Computed values

[DFT (LDA)] MnInAl2 in I4/mmm: magnetic moment = 0.57 μB/atom
[MACE-MPA-0 (machine-learned potential)] monoclinic BaNi2Si2 in C2/m, monoclinic: bulk modulus = 72 GPa
[DFT-r2SCAN] tetragonal Mg2BeN2 in I4/mmm, tetragonal: volume = 10.6 Å³/atom
[DFT-HSE06] tetragonal ordered CuS0.5Te0.5 in P-4m2, tetragonal: lowest optical phonon at the zone centre (negative if imaginary) = 71.23 cm⁻¹
[DFT-PBEsol] tetragonal NbRuMo2 in P4/mmm, tetragonal: volume = 15.3 Å³/atom
[DFT-HSE06] tetragonal Zn2SnO4 in I-42m, tetragonal: calculated band gap = 2.73 eV
[DFT-PBEsol] Cs2K2ZnP2 in R-3m: elastic constant C13 = 4.93 GPa, elastic constant C33 = 40.12 GPa, elastic constant C44 = 5.57 GPa, Poisson's ratio (Hill average) = 0.282, longitudinal speed of sound in a polycrystal = 2.912 km/s, transverse speed of sound in a polycrystal = 1.604 km/s
[DFT-PBEsol] tetragonal LaSc5Al4 in P4/mmm, tetragonal: formation energy = -0.37 eV/atom
[DFT-r2SCAN] tetragonal ordered In2.5Ga0.5S4 in I-4, tetragonal, [110] axis strained uniaxially by +2%: lowest optical phonon at the zone centre (negative if imaginary) = 28.62 cm⁻¹
[DFT-r2SCAN] triclinic Li2MgGeSe3S in P1, triclinic (remark: without LO-TO splitting): highest zone-center phonon = 377 cm-1
[TM] TeSe3 in R-3c (remark: doubtful): density of states within about 0.2 eV of the Fermi level = 0.440 states/eV per atom
[PBEsol+D3(BJ)] Cu2ZnSnS4 in Pmn21 (remark: doubtful: the gap is so narrow that the bands may be crossed or inverted): calculated band gap = 0.06 eV
[DFT-PBEsol] rhombohedral BaYB2O6 in R-3, rhombohedral: bulk modulus = 78 GPa
[MACE-MPA-0 (machine-learned potential)] tetragonal Sr2ZnO2ClBr in I4mm, tetragonal: formation energy = -2.31 eV/atom
[PET-OMAD-S (machine-learned potential)] rhombohedral Pd2CuSn4 in R-3m, rhombohedral, under +3.6% shear between [0001] and [1-100] (remark: without LO-TO splitting): highest zone-center phonon = 223 cm-1
[DFT-r2SCAN] TaNbCu3Al3 in P4mm, -3% biaxial strain in the (001) plane: density of states within about 0.2 eV of the Fermi level = 0.466 states/eV per atom, energy relative to the unstrained cell = 19.71 meV/atom, mean in-plane stress, positive in tension = -7.741 GPa